At the MACE-MPA-0+D3(BJ) (machine-learned potential) level, monoclinic Sn$_{3}$GeSe$_{8}$ in P2/m (+2% uniaxial deformation along [100]) shows a strain energy E$_{s}$ of 2.308 meV per atom and a σ$_{uniaxial}$ (tensile > 0) of 1.494 GPa.
At the CHGNet 0.3.0 (machine-learned potential) level, MgCdGa2Al2O8 in Imm2 (+1% uniaxial strain along [100]) shows a strain energy E$_{s}$ of 0.519 meV per atom and a σ$_{uniaxial}$ (tensile > 0) of 1.536 GPa.
At the LDA level, cubic BaTiO3 in Pm-3m (+1% uniaxial strain along [001]) shows a strain energy E$_{s}$ of 0.958 meV per atom and a σ$_{uniaxial}$ (tensile > 0) of 2.704 GPa.
At the LDA level, WZ InAs (under +2.25% shear between [1$\bar{1}$00] and [11$\bar{2}$0]) shows a strain energy E$_{s}$ of 1.081 meV per atom and a shear component of the stress tensor of 0.589 GPa.